Simulation summary

With DFT (PBEsol), we obtain for one rhodium atom adsorbed on the bare (001) face of β-phase Mo₂N (no reaction with the surface) (remark: the same calculation in r2SCAN+rVV10 missed its lab check) an energy released on adsorbing a free atom from vacuum (positive if exothermic) of 6.01 eV.
With transition-state theory on optB88-vdW//r2SCAN+rVV10, we obtain for the reaction N-H* + SiMe2(nBu)(NMe2) → N-SiMe2(nBu)* + HNMe2 (SiMe2(nBu)(NMe2) = butyl(dimethylamino)dimethylsilane) on amorphous Si3N4 with 4.3 NH2 and 4.3 NH per nm² (2.33 nm² cell, gas at 10 Pa) (remark: r2SCAN+rVV10 missed its lab check on sticking probabilities; its edge-sharing tetrahedra may be unusually reactive; one patch of a glass that a learned potential made; the slab has a lower form) an Arrhenius activation energy for reaction from the adsorbed state (250 °C) of 1.34 eV, a base-10 logarithm of the unimolecular rate constant from the adsorbed state in s⁻¹ at 250 °C of -1.6, a log10 of the rate constant of the reverse reaction in s⁻¹ at 250 °C of -3.3 and a log10 of the reaction probability at 250 °C of -11.8.
With transition-state theory on PBEsol with r2SCAN+rVV10's prefactor, we obtain for an isolated Mo adatom on Ta(110) with 25% Pd in the top layer (remark: not checked against measurements; the added element's arrangement is assumed; the prefactor is assumed, and may be tenfold off) an exchange rate per path with a surface atom at 25 °C of 5.5e-06 s⁻¹, an exchange rate per path with a surface atom at 100 °C of 0.023 s⁻¹, an exchange rate per path with a surface atom at 250 °C of 310 s⁻¹ and an exchange rate per path with a surface atom at 400 °C of 61000 s⁻¹.
Calculations on the reaction PhEt* + O* → cyclo[C(CHCH3)CHCHCHCHCH]* + OH* on Mo(321) (PhEt: ethylbenzene) with rev-vdW-DF2 (remark: not checked against measurements) yield a reaction energy for separately adsorbed reactants and products of -0.16 eV.
Calculations on the aqueous cleavage of the Si-Br bond of SiH(SiH3)2-Br (a cluster model of silicon after a halogen's etch) by water (helped by HF) (3 further explicit waters, etchant at 1 mol/L, associative path) with LC-ωPBE-D3(BJ)/SMD//B3LYP-D4 (remark: this method missed its lab check; no saddle was found, so a constrained structure stands in for it) yield a Gibbs free energy of the first transition state (Si-O bond formation) relative to the separated reactants at 25 °C of 32.9 kJ/mol.
Calculations on an unsupported (001) nanosheet comprising 6 cationic layers of orthorhombic Pca21-HfO₂ (polar along c, added OH⁻/H⁺ ion pairs at 1 per 26 Å² cell, anion on the positive face and cation on the negative) with r2SCAN on r2SCAN+rVV10 geometries (remark: not checked against measurements; sensitive to the arrangement of H) yield a vacuum level difference between the polar faces (positive minus negative) of 0.09 eV.
Calculations on transition state 3 for aqueous-phase rupture of the Si–N bond by H₂O with H₂SO₄ assistance in a Si(NHSiH₃)₂F-NHSiH₃ cluster representing silicon nitride (3 further explicit waters, etchant at 1 mol/L, its parts already together, associative path; at this point: Si-O forms) with ωB97M-V/SMD//B3LYP-D4 yield a Wiberg bond order between the central Si and the leaving N of 0.54, an IAO-derived charge of the silicon center of 1.81 e, an intrinsic atomic orbital (IAO) charge of the departing nitrogen of -0.93 e and a WBI of the forming Si–O bond of 0.05.
Calculations on a-In-Ga-O (In:Ga = 1:1) containing an O_i defect (at a site where it rests at charge 0 as a peroxide ion, with O bonded to Ga at 1.89 Å, In at 2.21 Å, and O bonded to In at 2.15 Å, Ga at 2.27 Å, In at 2.37 Å, Fermi level at the conduction band minimum, against ½O2) with hybrid DFT (HSE06) (remark: a learned potential made the glass; not checked against measurements, and a related check on crystals missed; a single hole may be bound too weakly; one site in one model) yield a ΔE_f (charge -1) of 0.61 eV.